First-principles data

Compound; Space group; Case; Functional; Result; measured
K2MnO2; I4/mmm; -; r²SCAN+U; "largest atomic moment 3.46 μB; magnetisation 0.00 T; lead of parallel spins over the best other order -145 meV per magnetic atom"; -
Cs2SrPbSn3; P21/m; -; HSE06 hybrid DFT; calculated band gap 1.14 eV; -
trigonal MnF3; P3121, trigonal; -; r²SCAN+U; formation energy -2.75 eV per atom; MnF3 (C2/c): formation enthalpy = -1071.1 kJ/mol (298 K)
orthorhombic CrOsO4; Pnc2, orthorhombic; -; r²SCAN+U; "largest atomic moment 2.33 μB; magnetisation 0.00 T"; -
tetragonal FeAsO4; I-4, tetragonal; -; r²SCAN+U; bulk modulus 17 GPa; -
tetragonal Fe3Ir3Ga2; P-4m2, tetragonal; transition: Curie; PBE linear response; "Curie-Weiss temperature by linear response 1083 K; magnon bandwidth by linear response 523 meV; spin-wave stiffness by linear response 504 meV Å²"; -
LuPtSi; Pnma; -; r2SCAN meta-GGA; "density 12.44 g/cm³; energy above competing phases -44 meV/atom; cohesive energy 6.16 eV/atom; states at Fermi level 0.35 per eV per atom"; -
cubic Ba2GaTaO6; Fm-3m, cubic; -; r2SCAN meta-GGA; volume 13.1 Å³ per atom; -